Simulation summary

## BiCu3Fe4O12 (Im-3)
r2SCAN results
largest atom-resolved magnetic moment: 3.36 μB
μ$_{0M}$: 0.83 T
absolute spin polarisation at the Fermi level: 97 %
energy gain of the FM state over the most stable alternative spin configuration: 17 meV per magnetic atom

## hexagonal GaMnNi
r2SCAN results
formation energy per atom: -0.37 eV/atom

## Cu2Cr3F21 (P-1)
r²SCAN+U+rVV10 results
remark: the magnetic order is undecided
largest atom-resolved magnetic moment: 1.18 μB
μ$_{0M}$: 0.03 T
energy gain of the FM state over the most stable alternative spin configuration: -36 meV per magnetic atom

## N$_2$OTa$_2$ (Pbca)
r2SCAN results
formation energy per atom: -1.79 eV/atom

## Co$_2$Pa (I4$_1$/amd)
r2SCAN results
total magnetic moment per atom: 0.31 Bohr magnetons per atom

## BaO$_{24}$Sr$_7$Tc$_4$Ti$_4$ (P4/mmm)
r2SCAN results
shear modulus: 110 GPa
elastic modulus (E): 277 GPa

## AlB$_4$Mo$_2$Ta (Pmmm)
r2SCAN results
V/N: 10.3 A^3/atom

## Fe$_{23}$O$_{32}$ (Cm)
r²SCAN+U results
V/N: 10.9 A^3/atom

## GaC3N5 (P1)
r²SCAN+rVV10 results
total magnetic moment per atom: 0.00 Bohr magnetons per atom

## MnNb$_2$ (I4/mmm)
r²SCAN with the coupling to phonons results
γ (r2SCAN): 4.12 mJ/(mol K²)

## B$_6$Nb (R$\bar{3}$m)
r2SCAN results
total magnetic moment per atom: 0.00 Bohr magnetons per atom

## ZnReCl6 (P-31c)
r²SCAN+rVV10 results
total magnetic moment per atom: 0.00 Bohr magnetons per atom

## BHO$_2$ (P2$_1$2$_1$2$_1$)
r²SCAN+rVV10 results
volumetric mass density: 2.72 g/cm^3
energy above the lowest-energy combination of other phases: 54 meV per atom
cohesion energy: 5.57 eV/atom
experiment: BHO2 (metaborite, cubic, P-43n): density = 2.47 g/cm³

## La2Fe4SnGe3 (Amm2), double counting: fixed, bands: pbesol, kelvin: 600
PBEsol+DMFT at 600 K with a fixed double counting, paramagnetic results
DMFT-calculated electronic gap of the paramagnet: 0.0 eV
ratio of the DMFT effective mass to the band mass: 2.09
electronic specific heat coefficient γ per formula unit from dynamical mean-field theory: 61.7 mJ/(mol K²)
maximum single-axis long-lived local moment of the paramagnetic phase from DMFT: 0.96 μB
maximum DMFT instantaneous local moment √⟨m_z²⟩: 2.00 μB

## CaScCCl (P63mc), (10-11) surface
r2SCAN results
remark: may be polar
surface energy σ: 1.05 J/m²

## FeIr2Be (Fm-3m), (210) surface
r2SCAN results
surface energy σ: 2.89 J/m²

## GaHf$_3$SiTa (C2)
r2SCAN results
volumetric mass density: 12.36 g/cm^3
energy above the lowest-energy combination of other phases: 16 meV per atom
cohesion energy: 6.36 eV/atom
D(E$_F$): 0.34 per eV per atom

## O$_7$RuTa$_2$ (P1)
r²SCAN+rVV10 results
calculated E$_g$^dir: 0.35 eV

## Ba2GeSiP4 (I-4)
r2SCAN results
volumetric mass density: 4.09 g/cm^3
energy above the lowest-energy combination of other phases: 60 meV per atom
cohesion energy: 4.05 eV/atom

## Cu$_2$FP (P$\bar{1}$)
r²SCAN+rVV10 results
formation energy per atom: -0.85 eV/atom

## Fe$_2$GaO$_6$Rb$_3$ (P2$_1$)
HSE06 results
largest atom-resolved magnetic moment: 3.75 μB
μ$_{0M}$: 0.00 T
energy gain of the FM state over the most stable alternative spin configuration: -287 meV per magnetic atom

## Cu3H2Si4CO14 (P-1)
r²SCAN+U+rVV10 results
V/N: 11.1 A^3/atom

## BOsTa (Pmma)
the RPA on the bulk modulus (on r²SCAN's orbitals) results
random phase approximation (RPA) bulk modulus B: 327 GPa

## Fe$_3$O$_6$Rh (R3)
r²SCAN+U results
largest atom-resolved magnetic moment: 3.90 μB
μ$_{0M}$: 0.57 T
energy gain of the FM state over the most stable alternative spin configuration: -144 meV per magnetic atom

## As$_2$Fe$_4$Lu (P4$_2$/mnm)
r2SCAN results
formation energy per atom: -0.41 eV/atom

## N$_2$TiW (P4/mmm)
r2SCAN results
volumetric mass density: 10.96 g/cm^3
energy above the lowest-energy combination of other phases: 321 meV per atom
D(E$_F$): 0.50 per eV per atom

## Ge$_{10}$Mg$_{11}$Mn$_7$Ni$_2$O$_{40}$ (R$\bar{3}$m)
r2SCAN results
volumetric mass density: 4.88 g/cm^3
energy above the lowest-energy combination of other phases: 22 meV per atom
cohesion energy: 5.13 eV/atom

## Ga$_3$Ge$_5$Zn$_2$ (P$\bar{1}$)
r2SCAN results
V/N: 19.9 A^3/atom

## CoCu$_3$Pd$_4$ (Im$\bar{3}$m)
r2SCAN results
K$_0$: 177 GPa

## Ag$_2$BiF$_{11}$Xe (C2/c)
r²SCAN+rVV10 results
K$_0$: 24 GPa

## F$_3$Fe (P222$_1$)
r²SCAN+U results
calculated energy gap: 3.79 eV

## BiIr2O6 (P-31m)
r2SCAN results
net moment per magnetic atom from an unconstrained noncollinear calculation: 0.00 μB